Simulation summary

With r²SCAN+rVV10//rev-vdW-DF2, we obtain for Zn(C2H5)2* → Zn(C2H5)* + C2H5* on Ir(111) (remark: the same calculation in rev-vdW-DF2 missed its lab check; it probably has a faster way to split; further bonds break past the saddle) an activation barrier from the adsorbed reactant of 0.11 eV and an energy of the transition state relative to the gas-phase reactant of -2.41 eV.

With r²SCAN+rVV10, we obtain for a single Ru atom adsorbed on a pseudomorphic Mo single layer on Ru(0001) (remark: the added element's arrangement is assumed) a distance to the nearest Mo atom (at the easiest hop's saddle) of 2.33 Å, a height above the clean surface's outermost atom (at the easiest hop's saddle) of 1.80 Å, a Bader charge (at the easiest hop's saddle) of -0.56 e and a magnitude of its Hirshfeld spin moment (at the easiest hop's saddle) of 0.00 μB.

With r²SCAN+rVV10, we obtain for H2 adsorbed on a full inhibitor layer of hexamethyldisilazane (bound by SiMe3(NHSiMe3) + H* → SiC3H9* + SiC3H11N; 2.8 per nm²) on a-SiO2 slab with 4.1 surface OH per nm² (1.45 nm² cell) (remark: one patch of a glass that a learned potential made; the slab has a lower form) a change in the cell's dipole moment on adsorption (positive if its positive end points outward) of 0.00 e Å, a zero-point correction to the adsorption energy of 0.02 eV and a harmonic entropy of adsorption (250 °C, 1 bar) of -43 J/(mol K).

Calculations on the reaction Y-O + H2O → Y-OH + H-O of one molecule with one Y-O bond in a-Y2O3 (at one 2.27 Å bond picked for a low product and as typical, with the attacked Y bonded to 7 O, and the leaving O to 4 Y at angles of 93°, 123° and 133° to the bond) with transition-state theory on r²SCAN+rVV10 (remark: not checked against measurements; a learned potential made the glass; other bonds change too; may be several orders of magnitude too high; the search is unsure in glasses with a metal; the attacked bond doesn't fully break; no tunnelling or back reaction) yield a log10 of the rate constant in s⁻¹ (once the molecule is beside the bond, 25 °C) of 6.1 and a log10 of the rate per bond in s⁻¹ (in equilibrium with the gas at 1 bar, 25 °C) of -9.2.

Calculations on the Cu_Ga defect in monoclinic gallia (octahedral Ga site, neutral, 2 unpaired electrons, 1e20 defects/cm³) with PBEsol (partly with r²SCAN force constants) + T-matrix and Boltzmann transport (remark: the same calculation in r2SCAN missed its lab check; leaves out scattering by the defect's spin or reorientation) yield a mean phonon-defect scattering rate from the mass change alone (1.5 THz) of 0.0039 ns⁻¹, a mean phonon-defect scattering rate from the mass change alone (2 THz) of 0.015 ns⁻¹, a mean phonon-defect scattering rate from the mass change alone (3 THz) of 0.074 ns⁻¹, a mean phonon-defect scattering rate from the mass change alone (4 THz) of 0.60 ns⁻¹ and a mean phonon-defect scattering rate from the mass change alone (6 THz) of 0.60 ns⁻¹.

With PBEsol on rescaled r²SCAN geometries, we obtain for an unsupported (110) film with a thickness of 1.79 nm, made of cubic tungsten in Im-3m, cubic (8 atomic layers) (remark: this method missed its lab check on elements' work functions) a work function of 4.90 eV.

With HSE06 on r²SCAN+rVV10 geometries, we obtain for Ca-Ta co-doped h-BN-like AlN (16.7% Ca, 8.33% Ta of cation sites), constrained to be planar (stress-free, one quasi-random Al36Ca8Ta4N48 cell) (remark: this method missed its lab check) a calculated band gap (counting any defect levels) of 2.0 eV.

With GGA-PBEsol, we obtain for V_In in hexagonal indium(III) nitride (charge -3) (remark: a lower structure may have been missed; this charge state may not be the stable one) a distance from the vacant site to N (the 3 nearest N) of 2.25 Å and a distance from the vacant site to N (the 4th nearest N) of 2.85 Å.

With PBE0-D3(BJ)//ωB97X-D3(BJ), we obtain for the gas-phase electron-impact dissociative ionization e + CHFBr → CFBr⁺ + H + 2e (remark: not checked against measurements) a thermochemical threshold energy at 0 K of 13.03 eV.

Calculations on the gas-phase reaction La(iPr-fmd)3 + NH3 → La(NH2)(iPr-fmd)2 + HiPr-fmd (iPr-fmd: N,N'-diisopropylformamidinato) with ωB97M-V//PBE0-D3(BJ) (remark: not checked against measurements) yield a reaction enthalpy at 298 K of 115.0 kJ/mol, a Gibbs energy of reaction at 298 K and 1 bar of 93 kJ/mol, a Gibbs energy of reaction at 500 K and 1 bar of 75 kJ/mol and a Gibbs energy of reaction at 700 K and 1 bar of 56 kJ/mol.

Calculations on polar orthorhombic (Pca21) ZrO2 with Ca on 3.12% of the cation sites and compensating vacancies on 1.56% of the O sites (clamped to the polar phase's (001) plane at 0% biaxial strain, in its own lowest orientation, one quasi-random Zr31CaO63 cell) with r²SCAN+rVV10 (remark: not checked against measurements) yield a shortest edge of the pseudocubic cell of 5.065 Å, a middle edge of the pseudocubic cell of 5.103 Å and a longest edge of the pseudocubic cell of 5.273 Å.

With r²SCAN, we obtain for rock salt GaN with Mg on 12.5% of the cation sites and Ti on 12.5% of the cation sites (stress-free, one quasi-random Ga36Mg6Ti6N48 cell) (remark: the same calculation in r2SCAN+rVV10 missed its lab check) an energy relative to the wurtzite phase of 584.4 meV per formula unit.

With transition-state theory on optB88-vdW//r²SCAN+rVV10 (no better than guessing on published processes), we obtain for the initial uptake of AlCl3 after the inhibitor (dimethylamino)trimethylsilane (100 Pa; a full layer wherever it stays) on pristine W(110) compared to a-SiO2 with a surface OH density of 4.1 per nm² (precursor at 10 Pa) (remark: r2SCAN+rVV10 missed its lab check on sticking probabilities; first steps on ideal surfaces, not a film's selectivity; one patch of a glass that a learned potential made; the reference surface relaxed to a lower form; the slab has a lower form; this approach missed its lab check on selectivity; uptake on SiO2 may be too high; uptake on W(110) is rough) a log10 of the uptake rate on W(110) over that on SiO2 (150 °C) of 8.3 and a log10 of the uptake rate on W(110) over that on SiO2 (250 °C) of 7.7.

Calculations on the reaction SiMe2(nBu)(NMe2) → SiMe2(nBu)* + NMe2* (SiMe2(nBu)(NMe2) = butyl(dimethylamino)dimethylsilane) on a-HfO2 slab with 6.7 surface OH per nm² (1.19 nm² cell) with optB88-vdW//r²SCAN+rVV10 (remark: r2SCAN+rVV10 missed its lab check on barriers; a lower path may exist; crowded by its periodic images; one patch of a glass that a learned potential made) yield an activation barrier (from the adsorbed state) of 1.72 eV.

With DD-RSH-CAM, we obtain for the C_S defect in triclinic ordered GeSe0.75S0.25 in P-1, triclinic (an ordered alloy) (remark: may be too deep; a less sure level) a transition level above valence band (0/-1) of 0.19 eV and a transition level below conduction band (0/-1) of 1.24 eV.

With DD-r²SCAN, we obtain for V_S–V_S in zinc-blende ZnS in F-43m, cubic (in its lowest form at each charge) (remark: not checked against measurements) a relaxation volume (charge 0) of -30.6 Å³, a slope of the formation energy with tensile biaxial strain in the (001) plane (charge 0, minimum over orientations) of 106 meV/%, a slope of the formation energy with tensile biaxial strain in the (001) plane (charge 0, maximum over orientations) of 131 meV/%, a slope of the formation energy with tensile strain under uniaxial stress along [110] (charge 0, minimum over orientations) of 35 meV/% and a slope of the formation energy with tensile strain under uniaxial stress along [110] (charge 0, maximum over orientations) of 97 meV/%.

Calculations on a rearranged form of fluorinated rutile TiO2(110), with terminal F and bridging F, after replacing 1.7 O per nm² by 2 F each (1.15 nm² cell) with r²SCAN+rVV10 (remark: a rebuilt layer, which a real surface needn't reach; from a provisional projection; sensitive to the slab's thickness) yield a mean ICOHP of the intact back bonds to F, O before the modification (lifted surface Ti bonded to 2 F of the added atoms) of -3.51 eV and a mean ICOHP of the intact back bonds to F, O after the modification (lifted surface Ti bonded to 2 F of the added atoms) of -3.65 eV.

Calculations on wurtzite AlN:Ge with 6.25% cation-site substitution and 2.08% of cation sites vacant for charge compensation (stress-free, one quasi-random Al44Ge3N48 cell) with DFT-LDA (remark: the same calculation in r2SCAN+rVV10 missed its lab check) yield an optical permittivity perpendicular to c of 4.54 and an optical permittivity along c of 4.76.

With r²SCAN+rVV10, we obtain for a loss peak (mostly the Si-H stretch of SiH bonded to three Si) in the infrared difference spectrum (after less before, reacting groups only, field normal to the surface, 20 cm-1 line width) of the step Si-H* + Hf(NEtMe)4 → Si-Hf(NEtMe)3* + HNEtMe on hydrogen-terminated silicon (111) with one hydrogen atom on every surface atom (1.2 nm² cell) (remark: not checked against measurements; this method's intensities are noisy on Si and Ge, and weak ones by twofold or more; the product may have lower forms) an infrared intensity lost (per cell, as that of one line of the same height) of 77 km/mol.

Calculations on dissolved Mo in CoSi2 in Fm-3m (rich limits set by the pure elements or spontaneous vacancies, ignoring other compounds) with RPBE on r²SCAN geometries (remark: the same calculation in r2SCAN missed its lab check; this route is in doubt) yield an equilibrium activation energy of diffusion by Co vacancies, from its most stable site (Co-rich) of 6.02 eV and an equilibrium activation energy of diffusion by Co vacancies, from its most stable site (Si-rich) of 3.31 eV.

With PBE0-D3(BJ) on r²SCAN+rVV10 geometries, we obtain for the reaction Si-O + NH3 → Si-NH2 + H-O of one molecule with one Si-O bond in phosphosilicate glass (PSG) with P:Si = 1:8 (Si32P4O74 model) (mean over 3 typical bonds) (remark: the same calculation in r2SCAN+rVV10 missed its lab check on reaction energies; the glass is a bond-switching model; at some sites the attacked bond doesn't fully break) a reaction energy (from the free gas and the empty glass, negative if favourable) of 0.81 eV.

Calculations on cubic CdPd3O4 in Pm-3n, cubic with r²SCAN yield a lattice constant a of 5.757 Å. Experiment gives it a = 5.741 Å (NaxPt3O4 type).

Calculations on WI4(ads) on Si-terminated WSi2(112), tetragonal phase with detailed balance with unit sticking on RPBE//rev-vdW-DF2 (remark: the same calculation in rev-vdW-DF2 missed its lab check on binding energies; the surface itself rearranges; some starts fell apart, so it may be short-lived) yield a log10 of the desorption rate constant in s⁻¹ (200 °C) of -1.6, a log10 of the desorption rate constant in s⁻¹ (300 °C) of 1.8 and a log10 of the desorption rate constant in s⁻¹ (400 °C) of 4.2.

With HSE, we obtain for polar orthorhombic (Pca21) Hf0.5Zr0.5O2 with Si on 6.25% of the cation sites and uncompensated vacancies on 3.12% of the O sites (stress-free, one quasi-random Hf15Zr15Si2O62 cell) (remark: not checked against measurements; the polar phase is strongly distorted) a mean static permittivity (at fixed strain) of 26.5, a mean optical permittivity of 4.71, a static permittivity along the long axis a (at fixed strain) of 19.1, a static permittivity along b (at fixed strain) of 27.8 and a static permittivity along the polar axis c (at fixed strain) of 32.6.

With scalar-relativistic r²SCAN, we obtain for an isolated pair of neutral Li and Ga atoms (lowest electronic state found) a highest occupied orbital energy (0.3 Å apart) of -6.66 eV, a highest occupied orbital energy (0.35 Å apart) of -6.60 eV, a highest occupied orbital energy (0.4 Å apart) of -6.55 eV, a highest occupied orbital energy (0.45 Å apart) of -6.51 eV, a highest occupied orbital energy (0.5 Å apart) of -6.30 eV and a highest occupied orbital energy (0.6 Å apart) of -5.86 eV.

With scalar-relativistic r²SCAN, we obtain for a two-atom system of uncharged O and Cl in free space (lowest electronic state found, relative to the separate atoms) (remark: not checked against measurements) an interaction energy (0.8 Å apart) of 68.25 eV, an interaction energy (0.9 Å apart) of 35.55 eV, an interaction energy (1 Å apart) of 17.32 eV, an interaction energy (1.1 Å apart) of 7.259 eV, an interaction energy (1.2 Å apart) of 1.799 eV and an interaction energy (1.3 Å apart) of -1.057 eV.

Calculations on gaseous BMe2(NEt2) (name: (diethylamino)dimethylborane) with B2GP-PLYP-D3(BJ)//ωB97X-D3(BJ) yield a vertical ionization energy of 8.73 eV.

With r²SCAN-D4/SMD//B3LYP-D4 with no outer waters, we obtain for the aqueous conversion of [VO2(C2H4O2)(H2O)3]⁺ (distorted octahedral, singlet, ligand bound by 1 carboxyl O, protonated at carboxyl O) to [VO(C2H3O2)(OH)(H2O)2]⁺ (octahedral, singlet, ligand bound by 2 carboxyl O) (balanced by liquid water; ligand, in any protonation state: acetate) (remark: not checked against measurements) a standard Gibbs energy change at 25 °C of 5.3 kJ/mol.

With PBEsol ΔSCF on r²SCAN+rVV10 geometries, we obtain for a surface Ga atom (bonded to 5 O; 4.4 Å below the adsorbate-free surface's top heavy atom) beside intact adsorbed SiHCl3 on amorphous InGaZnO4 with 6.9 OH per nm² (coverage 0.86 per nm²) (remark: its lab check passed, but had no case like this; one small patch, and a learned potential made the glass; the surface is metastable, as it has a lower form; its calibration, in a metal, may not carry over; at best metastable, as a reacted form is lower; a bond of the surface opens) a core-level Ga 2p3/2 binding energy (from the vacuum level of the adsorbate-free surface, calibrated to one measured line) of 1121.61 eV.

With rev-vdW-DF2//r²SCAN+rVV10, we obtain for the reaction AlBr2* + F* + HBr(g) → AlBr3* + HF(g) at a top Al atom (originally bonded to 4 F and 2 O) on amorphous AlOF (in a rebuilt form of the surface, 1.39 nm² cell) (remark: not checked against measurements; a state may be metastable; one site of one small amorphous model) a reaction energy of the ligand's uptake of 1.00 eV.

Calculations on the aqueous oxidation of the Si-Si bond of Si(SiH3)(PH2)(OH)-SiH3 (a cluster model of silicon with phosphorus) by peracetic acid (3 further explicit waters, etchant at 1 mol/L, multistep oxidation) with r²SCAN-D4/SMD//B3LYP-D4 (remark: this method missed its lab check) yield a Gibbs energy of the reactant complex relative to the separated reactants (25 °C) of 18.3 kJ/mol, a Gibbs energy of the first transition state relative to the separated reactants (Si-O forms and H transfer, 25 °C) of 67.2 kJ/mol, a Gibbs energy of the intermediate relative to the separated reactants (adduct, 25 °C) of 55.2 kJ/mol, a Gibbs energy of the second transition state relative to the separated reactants (Si-O forms, Si-Si breaks and O-O breaks, 25 °C) of 46.5 kJ/mol and a Gibbs energy of the product complex relative to the separated reactants (25 °C) of -492.3 kJ/mol.

With GGA-PBEsol, we obtain for the Cd_Ta defect in theta-tantalum mononitride in P-6m2, hexagonal (remark: not checked against measurements) a lowest principal value of the elastic dipole (positive if it expands the crystal) of 2.1 eV, a middle principal value of the elastic dipole (positive if it expands the crystal) of 10.3 eV and a highest principal value of the elastic dipole (positive if it expands the crystal) of 10.3 eV.